Calculated properties

gaseous Ir(EtCp)(C2H4)2⁻ (doublet, anion of: (ethylcyclopentadienyl)bis(ethylene)iridium) was studied in ωB97X-D3(BJ) (remark: the ion is at best metastable), where its lowest Hirshfeld spin population on one ethylene ligand equals 0.09 and its highest Hirshfeld spin population on one ethylene ligand equals 0.10.